Q: What does DFT (r2SCAN) give for Mn2CoB2 [Cmmm]?
A: The shear modulus G is 162 GPa, the modulus of elasticity is 391 GPa, the Poisson coefficient is 0.20, the D$_{calc}$ is 6.89 g/cc, the inverse volume compressibility is 218 GPa and the universal anisotropy is 0.17.

Q: What does DFT (r2SCAN) give for YPd6Cu6 [Immm]?
A: The plasma energy ħω_p is 4.38 eV, the v$_F$,rms is 5.74 ×10⁵ m/s, the ρ$_0$ × λ is 16.1 ×10⁻¹⁶ Ω m², the smallest intraband plasma frequency is 4.04 eV, the largest principal plasma frequency is 4.67 eV and the resistivity–mean free path product along the best axis is 14.0 ×10⁻¹⁶ Ω m².

Q: What does DFT (r2SCAN) give for HfAu$_4$ [#87]?
A: The shortest Au–Au distance is 2.85 Å and the closest Hf–Au contact distance is 2.90 Å.

Q: What does r²SCAN+rVV10 give for Pt2Te2Se [R-3m]?
A: The absorptive part of the interband relative permittivity at 0.5 eV is 47, the absorptive part of the interband relative permittivity at 0.75 eV is 57, the absorptive part of the interband relative permittivity at 1 eV is 48, the absorptive part of the interband relative permittivity at 1.25 eV is 47, the absorptive part of the interband relative permittivity at 1.5 eV is 39 and the absorptive part of the interband relative permittivity at 2 eV is 23.